Computed values

r2SCAN meta-GGA gives V6Mo in R-3 a field gradient Vzz (V) of 0.54 ×10²¹ V/m², a field gradient's asymmetry (V) of 0.63, a quadrupole coupling size (V) of 0.681 MHz, a highest NQR line (V) of 0.140 MHz, a field gradient Vzz (Mo) of -0.38 ×10²¹ V/m² and a field gradient's asymmetry (Mo) of 0.00.